Computed values

LDA gives bismuth substituting for indium in In₂AlTe₄ (space group I-42m) (1 out of 8) a density of states within about 0.4 eV of the Fermi energy of 0.262 states/eV per atom.
r²SCAN gives Sc₃RhGa₃Si₂ (space group P31m) a density of states within about 0.4 eV of the Fermi energy of 0.308 states/eV per atom.
mBEEF predicts that HfTa₂Sn (space group P2₁/m) has a density of states within about 0.4 eV of the Fermi energy of 0.752 states/eV per atom.
MS0 predicts that CuAl2-type Ta₂Ni has a density of states within about 0.4 eV of the Fermi energy of 0.884 states/eV per atom.
r2SCAN+D3(BJ) gives Ti4Cu2O (space group Fd-3m) a density of states within about 0.4 eV of the Fermi energy of 0.624 states/eV per atom, a spin polarization near E_F of -21.24 % and a maximum site-projected spin moment of 0.404 μ_B.
HSE06 predicts that Hf₄TaNb₃N₈ (space group Pm) has a density of states within about 0.4 eV of the Fermi energy of 0.176 states/eV per atom.
LDA gives a neutral vacant bismuth site (6-fold site) in Bi₅S₈ (space group F-43m) (supercell of 26 atoms) a density of states within about 0.4 eV of the Fermi energy of 0.585 states/eV per atom.
PBEsol gives germanium substituting for silicon in YPt₂Si (space group Pnma) (1 out of 8) a density of states within about 0.4 eV of the Fermi energy of 0.373 states/eV per atom.
HSE06 predicts that AgCuO₂ (space group P6₃/mmc) has a density of states within about 0.4 eV of the Fermi energy of 0.017 states/eV per atom and a maximum site-projected spin moment of 1.063 μ_B.
r²SCAN predicts that hafnium substituting for aluminum in NiAs-type aluminium arsenide (1 out of 18) (remark: doubtful) has a density of states within about 0.4 eV of the Fermi energy of 0.111 states/eV per atom.
MS0 gives a neutral vacant carbon site (site 4 of 6) in TiSi₄TaC₆ (space group P3m1) (supercell of 48 atoms) a density of states within about 0.4 eV of the Fermi energy of 0.208 states/eV per atom.
PBEsol gives lead substituting for copper in Cu₂Al₃ (space group P-3m1) (1 out of 12) a density of states within about 0.4 eV of the Fermi energy of 0.296 states/eV per atom.
r²SCAN predicts that a neutral vacant aluminum site (next to 4 Al, 2 Ir and 8 Sc) in Sc₄IrAl₃ (space group Pmmm) (supercell of 32 atoms) has a density of states within about 0.4 eV of the Fermi energy of 0.420 states/eV per atom.
r2SCAN+D3(BJ)-ATM gives Ti3Nb2Al2C3 (space group R-3m) a density of states within about 0.4 eV of the Fermi energy of 0.333 states/eV per atom.
r2SCAN+SOC predicts that a neutral W vacancy in Ta2WSi2 (space group P4/mbm) (30-atom cell) has a density of states within about 0.4 eV of the Fermi energy of 0.502 states/eV per atom.
vdW-DF3-opt2 gives a neutral vacant chromium site (site 1 of 4) in HfTa₂Cr₈Al (space group P3m1) (supercell of 36 atoms) a density of states within about 0.4 eV of the Fermi energy of 0.890 states/eV per atom.